* amorphous InGaZnO4 of low density (4.75 g/cm³), O atom (bonded to 3 In; 3.58 Å from the defect) at interstitial H (charge -1; as H on metal; nearest metals Zn at 1.7 Å, In at 2.1 Å, Zn at 2.9 Å, In at 2.9 Å and Ga at 3.3 Å): HSE06 on r²SCAN geometries (remark: such values missed their lab check; a learned potential made the glass; usually not the lowest form at this charge) NQCC C_Q for ¹⁷O 4.88 MHz